Calculated properties

DFT (r2SCAN) predicts that ordered InAs₀.₇₅Sb₀.₂₅ (space group P4̄m2) has a modulus of rigidity (Hill average) of 26.01 GPa, a Young's modulus (Voigt–Reuss–Hill average) of 67.09 GPa, an elastic constant C11 of 92.79 GPa, an elastic constant C12 of 25.86 GPa, an elastic constant C13 of 41.52 GPa and an elastic constant C33 of 75.47 GPa.
DFT (r2SCAN) gives ZrVNbSb (space group I4/mmm) a ρ_calc of 7.880 g/cc, a ⟨dNN⟩ of 2.895 Å, a unit-cell edge length a of 4.998 Å, a lattice parameter c of 12.04 Å and an average V-site bond length (10 nearest neighbors) of 2.938 Å.
PET-OMat-S (machine-learned potential) predicts that Co₄TiGe₃ (space group I4/mmm) ((001) biaxial strain, ε = -2.4%) has a strain energy per atom of 2.272 meV/atom and a mean in-plane normal stress in the tension-positive convention of -1.219 GPa.
DFT (LDA) gives NbZrC₂ (space group P4/mmm) an electronic DOS in a window of about ±0.2 eV centered on the Fermi energy of 0.309 states/eV per atom and an average vF of 6.786 10⁵ m/s.